First-principles data

MnSb2F12, two-dimensional (2D) nanosheet, uniaxial strain ε_yy = +1.5%, y in-plane and ⊥ shortest lattice vector; r2SCAN+rVV10; net magnetic moment: 0.33 μB per atom
SnGeSiO6 (P2); rigid-ion Morse (force field); volume: 18.0 Å³ per atom
hexagonal MnNiAl (P63/mmc), under uniaxial strain of +2% in the [1-100] direction, other dimensions fixed; PET-OMat-S (machine-learned potential); energy relative to the unstrained cell: 3.859 meV/atom; uniaxial stress, positive in tension: 4.799 GPa
monoclinic HfPtSe4 (P2/m); PBE+D3(BJ); mean distance from the Hf site to its 6 nearest neighbours: 2.666 Å
orthorhombic Eu2Sn3Ge4 (Cmce); PBE+U; net magnetic moment: 1.58 μB per atom
orthorhombic copper cobalt tin sulfide (Fmm2), ε_[010] = +1%, uniaxial; DFT-PBEsol; longest distance from Co to its first shell of neighbours: 2.212 Å; mean transverse strain: -0.345 %
rhombohedral Ag6AsPS6 (R3), ε_[0001] = +1.2%, uniaxial; mBJ; calculated smallest direct gap: 2.244 eV
Pb2CoZnS4 (P4/mmm), at 2 GPa; WC; density of states within about 0.2 eV of the Fermi level: 0.565 states/eV per atom; spin polarisation near the Fermi level: -72.57 %; largest spin moment on one atom: 1.365 μB
trigonal Tl2Ga2Se3Te (P3m1); PBE+D3(BJ); bulk modulus: 29 GPa
InGa2P3 (I-4m2), -2.4% uniaxial strain along [100]; rVV10; hole mass (harmonic mean over directions): 0.177 m_e
Ga2Al3Sb5 (Cm), -4.5% biaxial strain in the (001) plane; DFT-PBE; hole mass (harmonic mean over directions): 0.121 m_e; energy relative to the unstrained cell: 37.24 meV/atom; mean in-plane stress, positive in tension: -4.554 GPa
rhombohedral Cs4MgAs2Cl12 (R-3m), under biaxial strain of -0.5% in the (10-10) plane; DFT-PBEsol; volume: 28.6 Å³ per atom